According to HSE06 hybrid DFT, a neutral In-on-Al antisite in In2Ga4AlAs7 (R3m) (56-atom cell) has a computed widest band gap in the vicinity of the Fermi level of 0.682 eV and a computed energy separation between the highest filled and lowest empty states of 0.682 eV. At the r2SCAN meta-GGA level, the (110) surface of NiAu4Cu5 (P4/mmm) (6.2 Å film) shows a mean nearest-neighbour (NN) spacing of 2.572 Å, a distance between the top and bottom atomic planes of the slab of 4.136 Å and a separation of the closest pair of atoms of 2.358 Å. At the DFT-LDA level, KScSeTe(11-20) (R3m) (6.1 Å thick film) shows a valence band maximum below the vacuum level of 4.5 eV. According to PET-OMAD-S (machine-learned potential), the (010) surface plane of Al-Cu compound AlCu (P2_1/m) (10.0 Å thick film) (remark: doubtful) has a γ_surf of 1.4 J/m2. At the SevenNet-l3i5 (machine-learned potential) level, the V-Pd-Cu-Au compound VPd6CuAu (Cm) shows a formation energy from the elements of -0.1 eV per atom. At the GGA-PBEsol level, an antimony atom occupying a nickel lattice site in HNiOCl (Cm) (1/9 substitution) shows a substitution energy of 0.2 eV. According to r2SCAN meta-GGA, ordered MgSe0.25Te0.75(11-20) (R3m) (6.7 Å thick film) has a valence band maximum below the vacuum level of 5.9 eV. According to HSE06 hybrid DFT, Zn2GaNO2(100) (Cmc2_1) (14.4 Å thick film) has a mean nearest-neighbour (NN) spacing of 1.915 Å, a distance between the top and bottom atomic planes of the slab of 12.66 Å and a separation of the closest pair of atoms of 1.876 Å.